HISS predicts that the In-Nb pair (In(Hf)–Nb(Hf)) in monoclinic hafnium oxide (spin state with total moment 0 μB for defect charge 0 and 1 μB for defect charge -1) (remark: the host also self-traps holes; such values missed their lab check) has a full width at half maximum of the emission band at 0 K for hole capture at charge -1 of 0.59 eV.
HSE06 predicts that the Pt-S pair (Pt(Si)–S(Si)) in silicon-I (spin state with total moment 0 μB for defect charge +2 and 1 μB for defect charge +1) (remark: such values missed their lab check) has a 0 K emission peak width (FWHM) for capture of a CBM electron by the +2 charge state of 0.12 eV and a full width at half maximum of the emission band at 0 K for hole capture at charge +1 of 0.12 eV.